According to DFT-LDA, RuRh3Co2 (P3m1) has a density of states within about 0.2 eV of the Fermi level of 1.330 states/eV per atom, a spin polarisation near the Fermi level of -16.04 % and a largest spin moment on one atom of 1.690 μB. At the r2SCAN meta-GGA level, YSn2 (Cmcm) shows a density of states within about 0.2 eV of the Fermi level of 0.410 states/eV per atom.